derived from G0W0 from HSE06 predicts that Ba2OTe (P4/nmm) has a G0W0 correction to the HSE06 band gap of 0.84 eV.
derived from G0W0 from HSE06 gives hexagonal K3 P1 (P6₃/mmc) (start: HSE06) a G0W0 correction to the HSE06 band gap of 0.42 eV.